DFT-r2SCAN gives SnGe2Te6 in C2/c, no. 15 a minimum interatomic distance of 2.605 Å. DFT-r2SCAN predicts that the (100) face of perovskite GaLuO3 (t_film = 11.0 Å) has a CBM depth below vacuum of 3.4 eV. DFT-PBEsol predicts that Cd substituting for Sn in La3Y2Sn3 in P63/mcm (1 in 12) has an average DOS within approximately ±0.4 eV of the Fermi level of 1.081 states/eV per atom. In the lab, undoped SnCdCu2S4 (tetragonal, I-42m) shows a band gap of 1.39 eV. HSE12s gives Pd at the Cu position (PdCu) in černýite (SnCdCu2S4) (substituted fraction x = 1/8) a calculated widest DOS gap near the Fermi level E_F of 0.321 eV and a calculated energy gap between occupied and unoccupied states of 0.000 eV. PET-MAD-S 1.6 (machine-learned potential) predicts that the (110) face of Ag2YLa in Fm-3m, no. 225 (t_film = 13.0 Å) has a surface formation energy of 0.9 J/m^2. HISS predicts that a neutral missing Te atom (VTe) (next to 3 Hf) in a sheet of PtHf2Se4Te2 (calculated in a cell of 27 atoms) (remark: doubtful) has a CBM depth below vacuum of 4.9 eV. MS1 predicts that a neutral missing Ta atom (VTa) in Nb2TaN3 in P-3m1, no. 164 (calculated in a cell of 48 atoms) has an average DOS within approximately ±0.4 eV of the Fermi level of 0.223 states/eV per atom. SOGGA gives the (010) face of La6P5S in C2/m, no. 12 (t_film = 18.9 Å) an electron work function of 3.0 eV. DFT-HSE06 predicts that the (0001) face of Ni2Se3 in R-3c, no. 167 (t_film = 13.0 Å) has an electron work function of 5.2 eV. r2SCAN+SOC gives the (010) surface of Ca2PtP in Amm2 (4.3 Å film) (remark: doubtful: it includes the strain energy of another functional's geometry) a surface formation energy of 0.8 J/m^2. r2SCAN+rVV10 predicts that Pb at the Al position (PbAl) in Al2Ca3P4 in C2/c, no. 15 (substituted fraction x = 1/8) has a net spin magnetic moment per cell of 1 μ_B and a highest spin magnetic moment among all atomic sites of 0.123 μ_B. DFT-PBEsol gives AuLa2Ge in P4/mmm, no. 123 an average DOS within approximately ±0.4 eV of the Fermi level of 0.833 states/eV per atom. Experimentally, undoped MgSiO3 (enstatite, Pbca) has a band gap of 8.8 eV (300 K, normal-incidence specular reflectance). sX-LDA gives Pt substituting for Si in MgSiO3 post-perovskite in Cmcm (25% Pt) a calculated widest DOS gap near the Fermi level E_F of 3.838 eV and a calculated energy gap between occupied and unoccupied states of 3.838 eV. DFT-PBEsol predicts that the (100) face of SnCu2Pd2 in C2/m, no. 12 (t_film = 12.6 Å) has an electron work function of 4.6 eV. BEEF-vdW predicts that Au5Ag2Cu in I4/mmm (remark: doubtful) has an average DOS within approximately ±0.2 eV of the Fermi level of 0.241 states/eV per atom. DFT-r2SCAN predicts that Co at the Fe position (Co_{Fe}) in Fe2MoV5 in I4/mmm, no. 139 (dopant: Co, 25%) (remark: doubtful) has an average DOS within approximately ±0.4 eV of the Fermi level of 0.761 states/eV per atom, an electron spin polarization in an energy window around E_F of 13.53 %, a net spin magnetic moment per cell of 2.754 μ_B and a highest spin magnetic moment among all atomic sites of 2.159 μ_B.